CuCoAs (P4/nmm), Sn substituting for As, 1 in 8 | PET-OMat-S (machine-learned potential) | ΔE_sub: 0.63 eV
SnCdCu2S2Se2 (Fmm2, No. 42), substitutional P on the Se site, 1 out of 8 | PBEsol | ΔE_sub: 0.88 eV
NbTi2CrN4 (P2/m, No. 10) | PBEsol+DMFT | largest persistent d-electron local moment in the paramagnet: 1.784 Bohr magnetons | maximum equal-time d-shell moment: 2.386 Bohr magnetons
In4AlGaP2Bi4 (C222) | r2SCAN | mean atomic volume: 31.8 Å³/atom
CrSb3S8 (R-3m, No. 166) | HSE06 | computed band gap E_g: 0.00 eV
Sr3TaNbO8 (R3m) | r2SCAN | median ħω of optical transitions: 9.127 eV
Na2CsH3 (0 1 0) surface (Immm, No. 71), 9.5-Å-thick slab | mBEEF | VBM depth below vacuum: 4.41 eV
Ni3CoNb2 (P63/mmc, No. 194) | HISS | computed band gap E_g: 0.00 eV
CdHgTe2 (P3m1), (11-20) surface, 4.6 Å film | HSE03 | VBM depth below vacuum: 5.71 eV
InS (Pnnm, No. 58), substitutional Te on the S site, 1 out of 16 | r2SCAN | cell parameter a: 4.758 Å | unit-cell edge length b: 10.73 Å | length of lattice vector c: 3.993 Å | mean dopant-site bond length (CN = 3): 2.819 Å | ΔV/V (per-atom volumes): 2.611 %
LaIr2B2N (I4/mmm), Pb substituting for Ir, 1 in 10 | HSE06 | electronic density of states near the Fermi level (within about 0.4 eV): 0.232 states/eV per atom
SnSi6C2Ge5 (P1, No. 1), substitutional As on the Ge site (site 1 of 5), 1 out of 10 | GFN1-xTB (tight binding) | electronic density of states near the Fermi level (within about 0.4 eV): 0.137 states/eV per atom